{"formula": "LiV3O6(TeO3)2", "sg": "P-1", "xc": "DFT-r2SCAN", "electron effective mass along the c axis [m0]": 1.6, "electron mass 4° off the a-axis [m0]": 5.9}
{"formula": "KAgYCl5", "sg": "C2/c", "xc": "r2SCAN+rVV10 shifted to the HSE06 gap", "absorption threshold for vertical transitions at α = 1 μm⁻¹ [eV]": 5.20, "calculated blueshift of the absorption onset from the bandgap [eV]": 0.20, "absorption threshold for vertical transitions at α = 10 μm⁻¹ [eV]": 5.58, "direct absorption coefficient at 589 nm [per μm]": 0.00, "theoretical maximum power conversion efficiency of a 0.5 μm thick solar cell from direct absorption [%]": 0.0}
{"formula": "Ba5As3H", "sg": "P63/mcm", "xc": "r2SCAN+rVV10", "energy above hull (E_hull) [meV atom⁻¹]": 0.0, "cohesion energy [eV/atom]": 3.79, "ρ [g cm⁻³]": 5.25}
{"formula": "YRh4In", "sg": "F-43m", "xc": "DFT-r2SCAN", "reflectance (λ = 450 nm) [%]": 62, "reflectance (λ = 550 nm) [%]": 66, "reflectance (λ = 633 nm) [%]": 70, "reflectance (λ = 650 nm) [%]": 69}
{"formula": "U(PO4)F", "sg": "Pnma", "xc": "r2SCAN+U", "mh* along b [m0]": 18, "hole mass along the a-axis [m0]": 19}
{"formula": "La2Ag2Sn", "sg": "Immm", "xc": "DFT-r2SCAN", "ε2^inter(0.5 eV)": 72, "ε2^inter(0.75 eV)": 35, "ε2^inter(1 eV)": 27, "ε2^inter(1.25 eV)": 18, "ε2^inter(1.5 eV)": 22, "ε2^inter(2 eV)": 15}
{"formula": "ZnMoPoO6", "sg": "P21212", "xc": "r2SCAN+rVV10", "me*[100] [m0]": 0.97, "me*[010] [m0]": 1.2, "electron effective mass along the c axis [m0]": 6.2}
{"formula": "La3RhSb", "sg": "Pnma", "xc": "r2SCAN+rVV10", "occupation n_5d per La atom": 2.1, "normalized first moment of the occupied La 5d projected density of states about EF [eV]": -2.04, "occupation n_4f per La atom": 0.2, "normalized first moment of the occupied La 4f projected density of states about EF [eV]": -2.04, "occupation n_4d per Rh atom": 8.2, "normalized first moment of the occupied Rh 4d projected density of states about EF [eV]": -2.87}